First-principles data

Q: What does rev-vdW-DF2 give for an ordered monolayer of the phosphonic acid C6H7O3P (R-PO(OH)2 → RPO3* + H2, R = phenyl) on clean Cu(100) single-crystal surface (Γ = 4.51 molecules nm⁻², 2/cell) (remark: this kind of calculation missed its lab check; such changes were mostly too negative)?
A: The coating-induced work function change is -0.14 eV.